DFT results

the Te–Ir pair (neutral atoms, isolated) (lowest state found, E(AB) − E(A) − E(B)) was studied in scalar-relativistic r2SCAN (remark: not checked against measurements; lacks spin-orbit coupling, which matters here), where its interaction potential at an internuclear distance of 2 Å equals -1.266 eV and its interaction potential at an internuclear distance of 2.2 Å equals -3.437 eV.
Within scalar-relativistic LDA, the Be–Ba pair (neutral atoms, isolated) (lowest state found, E(AB) − E(A) − E(B)) (remark: not checked against measurements) is found to have an interaction potential at an internuclear distance of 1.5 Å of 8.926 eV, an interaction potential at an internuclear distance of 1.6 Å of 6.366 eV, an interaction potential at an internuclear distance of 1.8 Å of 3.342 eV, an interaction potential at an internuclear distance of 2 Å of 1.643 eV, an interaction potential at an internuclear distance of 2.2 Å of 0.675 eV and an interaction potential at an internuclear distance of 2.4 Å of 0.199 eV.
an isolated pair of neutral As and Hg atoms (lowest electronic state found, relative to the separate atoms) was studied in scalar-relativistic PBE0 (remark: not checked against measurements), where its interaction potential at an internuclear distance of 0.8 Å equals 571.7 eV, its interaction potential at an internuclear distance of 0.9 Å equals 353.9 eV, its interaction potential at an internuclear distance of 1 Å equals 221.3 eV, its interaction potential at an internuclear distance of 1.1 Å equals 138.6 eV, its interaction potential at an internuclear distance of 1.2 Å equals 87.74 eV and its interaction potential at an internuclear distance of 1.3 Å equals 56.12 eV.
Within scalar-relativistic r2SCAN, the Rh–Te pair (neutral atoms, isolated) (lowest state found, E(AB) − E(A) − E(B)) (remark: not checked against measurements) is found to have an interaction potential at an internuclear distance of 0.8 Å of 649.4 eV, an interaction potential at an internuclear distance of 0.9 Å of 408.0 eV, an interaction potential at an internuclear distance of 1 Å of 262.8 eV, an interaction potential at an internuclear distance of 1.1 Å of 170.7 eV, an interaction potential at an internuclear distance of 1.2 Å of 109.6 eV and an interaction potential at an internuclear distance of 1.3 Å of 69.39 eV.
Within scalar-relativistic r2SCAN, an isolated pair of neutral S and Ar atoms (lowest electronic state found, relative to the separate atoms) (remark: not checked against measurements) is found to have an interaction potential at an internuclear distance of 0.45 Å of 939.1 eV, an interaction potential at an internuclear distance of 0.5 Å of 704.4 eV, an interaction potential at an internuclear distance of 0.6 Å of 428.4 eV, an interaction potential at an internuclear distance of 0.7 Å of 281.8 eV, an interaction potential at an internuclear distance of 0.8 Å of 191.5 eV and an interaction potential at an internuclear distance of 0.9 Å of 127.9 eV.
Within scalar-relativistic ωB97M-V, the Rh–Ta pair (neutral atoms, isolated) (lowest state found, E(AB) − E(A) − E(B)) (remark: not checked against measurements; lacks spin-orbit coupling, which matters here) is found to have an interaction potential at an internuclear distance of 1.8 Å of -1.584 eV and an interaction potential at an internuclear distance of 2 Å of -3.333 eV.
Within scalar-relativistic PBE0, the Al–Zr pair (neutral atoms, isolated) (lowest state found, E(AB) − E(A) − E(B)) (remark: not checked against measurements) is found to have an interaction potential at an internuclear distance of 0.2 Å of 9720.3 eV, an interaction potential at an internuclear distance of 0.25 Å of 5992.6 eV, an interaction potential at an internuclear distance of 0.3 Å of 3901.7 eV, an interaction potential at an internuclear distance of 0.35 Å of 2677.9 eV, an interaction potential at an internuclear distance of 0.4 Å of 1923.4 eV and an interaction potential at an internuclear distance of 0.45 Å of 1421.1 eV.
the P–Lu pair (neutral atoms, isolated) (lowest state found, E(AB) − E(A) − E(B)) was studied in scalar-relativistic ωB97M-V (remark: not checked against measurements), where its interaction potential at an internuclear distance of 0.25 Å equals 9973.3 eV, its interaction potential at an internuclear distance of 0.3 Å equals 6318.2 eV, its interaction potential at an internuclear distance of 0.35 Å equals 4214.6 eV, its interaction potential at an internuclear distance of 0.4 Å equals 2928.2 eV, its interaction potential at an internuclear distance of 0.45 Å equals 2085.3 eV and its interaction potential at an internuclear distance of 0.5 Å equals 1504.5 eV.
Within scalar-relativistic PBE0, the Ru–Cs pair (neutral atoms, isolated) (lowest state found, E(AB) − E(A) − E(B)) (remark: not checked against measurements) is found to have an interaction potential at an internuclear distance of 0.35 Å of 8989.0 eV, an interaction potential at an internuclear distance of 0.4 Å of 6212.6 eV, an interaction potential at an internuclear distance of 0.45 Å of 4490.4 eV, an interaction potential at an internuclear distance of 0.5 Å of 3333.5 eV, an interaction potential at an internuclear distance of 0.6 Å of 1895.8 eV and an interaction potential at an internuclear distance of 0.7 Å of 1097.2 eV.
the K–Ta pair (neutral atoms, isolated) (lowest state found, E(AB) − E(A) − E(B)) was studied in scalar-relativistic MP2 (remark: not checked against measurements; lacks spin-orbit coupling, which matters here), where its interaction potential at an internuclear distance of 1 Å equals 141.6 eV, its interaction potential at an internuclear distance of 1.1 Å equals 92.57 eV, its interaction potential at an internuclear distance of 1.2 Å equals 61.80 eV, its interaction potential at an internuclear distance of 1.3 Å equals 41.40 eV, its interaction potential at an internuclear distance of 1.4 Å equals 27.87 eV and its interaction potential at an internuclear distance of 1.5 Å equals 18.79 eV.
Within scalar-relativistic PBE0, the Al–V pair (neutral atoms, isolated) (lowest state found, E(AB) − E(A) − E(B)) (remark: not checked against measurements) is found to have an interaction potential at an internuclear distance of 1.6 Å of 5.307 eV, an interaction potential at an internuclear distance of 1.8 Å of 1.713 eV, an interaction potential at an internuclear distance of 2 Å of -0.216 eV and an interaction potential at an internuclear distance of 2.2 Å of -1.091 eV.
Within scalar-relativistic Hartree-Fock, the He–Lu pair (neutral atoms, isolated) (lowest state found, E(AB) − E(A) − E(B)) (remark: not checked against measurements) is found to have an interaction potential at an internuclear distance of 0.35 Å of 647.2 eV, an interaction potential at an internuclear distance of 0.4 Å of 457.1 eV, an interaction potential at an internuclear distance of 0.45 Å of 330.2 eV, an interaction potential at an internuclear distance of 0.5 Å of 242.8 eV, an interaction potential at an internuclear distance of 0.6 Å of 137.7 eV and an interaction potential at an internuclear distance of 0.7 Å of 83.47 eV.
Within scalar-relativistic LDA, the Re–Pb pair (neutral atoms, isolated) (lowest state found, E(AB) − E(A) − E(B)) (remark: not checked against measurements; lacks spin-orbit coupling, which matters here) is found to have an interaction potential at an internuclear distance of 1.2 Å of 144.9 eV, an interaction potential at an internuclear distance of 1.3 Å of 94.52 eV, an interaction potential at an internuclear distance of 1.4 Å of 61.83 eV, an interaction potential at an internuclear distance of 1.5 Å of 40.02 eV, an interaction potential at an internuclear distance of 1.6 Å of 25.60 eV and an interaction potential at an internuclear distance of 1.8 Å of 8.708 eV.
Within scalar-relativistic Hartree-Fock, the B–Ir pair (neutral atoms, isolated) (lowest state found, E(AB) − E(A) − E(B)) (remark: not checked against measurements) is found to have an interaction potential at an internuclear distance of 0.5 Å of 601.1 eV and an interaction potential at an internuclear distance of 0.6 Å of 337.0 eV.
the F–Hg pair (neutral atoms, isolated) (lowest state found, E(AB) − E(A) − E(B)) was studied in scalar-relativistic r2SCAN (remark: not checked against measurements), where its interaction potential at an internuclear distance of 1.2 Å equals 30.04 eV, its interaction potential at an internuclear distance of 1.3 Å equals 17.27 eV, its interaction potential at an internuclear distance of 1.4 Å equals 9.315 eV, its interaction potential at an internuclear distance of 1.5 Å equals 4.444 eV, its interaction potential at an internuclear distance of 1.6 Å equals 1.530 eV and its interaction potential at an internuclear distance of 1.8 Å equals -1.071 eV.
the Ca–Sn pair (neutral atoms, isolated) (lowest state found, E(AB) − E(A) − E(B)) was studied in scalar-relativistic r2SCAN (remark: not checked against measurements), where its interaction potential at an internuclear distance of 0.25 Å equals 10318.4 eV, its interaction potential at an internuclear distance of 0.3 Å equals 6791.7 eV, its interaction potential at an internuclear distance of 0.35 Å equals 4578.9 eV, its interaction potential at an internuclear distance of 0.4 Å equals 3215.0 eV, its interaction potential at an internuclear distance of 0.45 Å equals 2333.3 eV and its interaction potential at an internuclear distance of 0.5 Å equals 1744.0 eV.
the P–La pair (neutral atoms, isolated) (lowest state found, E(AB) − E(A) − E(B)) was studied in scalar-relativistic PBE0 (remark: not checked against measurements), where its interaction potential at an internuclear distance of 0.25 Å equals 8786.8 eV, its interaction potential at an internuclear distance of 0.3 Å equals 5823.6 eV, its interaction potential at an internuclear distance of 0.35 Å equals 3926.5 eV, its interaction potential at an internuclear distance of 0.4 Å equals 2741.3 eV, its interaction potential at an internuclear distance of 0.45 Å equals 1985.6 eV and its interaction potential at an internuclear distance of 0.5 Å equals 1483.3 eV.
Within scalar-relativistic r2SCAN, the Ru–Os pair (neutral atoms, isolated) (lowest state found, E(AB) − E(A) − E(B)) (remark: not checked against measurements) is found to have an interaction potential at an internuclear distance of 0.9 Å of 391.1 eV and an interaction potential at an internuclear distance of 1 Å of 232.3 eV.
Within scalar-relativistic r2SCAN, an isolated pair of neutral Ca and Bi atoms (lowest electronic state found, relative to the separate atoms) (remark: not checked against measurements) is found to have an interaction potential at an internuclear distance of 0.7 Å of 767.6 eV, an interaction potential at an internuclear distance of 0.8 Å of 472.5 eV, an interaction potential at an internuclear distance of 0.9 Å of 304.5 eV and an interaction potential at an internuclear distance of 1 Å of 202.8 eV.
Within scalar-relativistic r2SCAN, an isolated pair of neutral He and Se atoms (lowest electronic state found, relative to the separate atoms) (remark: not checked against measurements) is found to have an interaction potential at an internuclear distance of 2.2 Å of 0.382 eV, an interaction potential at an internuclear distance of 2.4 Å of 0.196 eV, an interaction potential at an internuclear distance of 2.6 Å of 0.099 eV and an interaction potential at an internuclear distance of 2.8 Å of 0.049 eV.
the Al–Sn pair (neutral atoms, isolated) (lowest state found, E(AB) − E(A) − E(B)) was studied in scalar-relativistic CCSD(T) (remark: not checked against measurements), where its interaction potential at an internuclear distance of 2 Å equals 0.576 eV, its interaction potential at an internuclear distance of 2.2 Å equals -1.049 eV and its interaction potential at an internuclear distance of 2.4 Å equals -1.839 eV.
the Al–Zn pair (neutral atoms, isolated) (lowest state found, E(AB) − E(A) − E(B)) was studied in scalar-relativistic ωB97M-V (remark: not checked against measurements), where its interaction potential at an internuclear distance of 0.5 Å equals 769.6 eV, its interaction potential at an internuclear distance of 0.6 Å equals 450.0 eV, its interaction potential at an internuclear distance of 0.7 Å equals 270.4 eV, its interaction potential at an internuclear distance of 0.8 Å equals 159.1 eV, its interaction potential at an internuclear distance of 0.9 Å equals 96.02 eV and its interaction potential at an internuclear distance of 1 Å equals 60.32 eV.
Within scalar-relativistic LDA, the Be–Br pair (neutral atoms, isolated) (lowest state found, E(AB) − E(A) − E(B)) (remark: not checked against measurements) is found to have an interaction potential at an internuclear distance of 1.4 Å of 1.263 eV, an interaction potential at an internuclear distance of 1.5 Å of -1.146 eV and an interaction potential at an internuclear distance of 1.6 Å of -2.634 eV.
Within scalar-relativistic Hartree-Fock, the Mg–Si pair (neutral atoms, isolated) (lowest state found, E(AB) − E(A) − E(B)) (remark: not checked against measurements) is found to have an interaction potential at an internuclear distance of 1.4 Å of 13.99 eV, an interaction potential at an internuclear distance of 1.5 Å of 10.32 eV, an interaction potential at an internuclear distance of 1.6 Å of 7.306 eV, an interaction potential at an internuclear distance of 1.8 Å of 3.209 eV, an interaction potential at an internuclear distance of 2 Å of 0.955 eV and an interaction potential at an internuclear distance of 2.2 Å of -0.158 eV.